At the PET-OMAD-S (machine-learned potential) level, ordered GaP₀.₅As₀.₅ (No. 156) shows a lowest Γ-point phonon frequency excluding acoustic modes (imaginary reported as negative) of 60.16 cm⁻¹.
At the GFN1-xTB (tight binding) level, Ge₁₁Sn (No. 156) shows a lowest Γ-point phonon frequency excluding acoustic modes (imaginary reported as negative) of 27.34 cm⁻¹.